Computed values

At the sX-LDA level, CdPb3S3Se in R3m shows a calculated bandgap energy of 0.78 eV.

According to r2SCAN, tetragonal Hf2Ge in I4/mcm (+1.5% [100] uniaxial strain) has a volume per atom of 19.4 Å3/atom.

According to PET-MAD-S 1.6 (machine-learned potential), orthorhombic BaAu2SiSe4 in I222 has a heat of formation of -0.88 eV per atom.

At the DD-RSH-CAM level, monoclinic Cs3RbCu2P2 in Pm ((100)-plane biaxial strain: -2.4%) shows a calculated minimum direct band gap of 2.169 eV.